Within r2SCAN+rVV10//rev-vdW-DF2, the reaction Ru(PhEt)(chd)* → Ru(chd)* + PhEt* on Ru(10-15) precovered with 5.9 CO per nm² (1.69 nm² cell, PhEt: ethylbenzene, chd: 1,3-cyclohexadiene) (remark: the same calculation in rev-vdW-DF2 missed its lab check on clean surfaces' barriers) is found to have an energy of the transition state relative to the gas-phase reactant of -5.36 eV.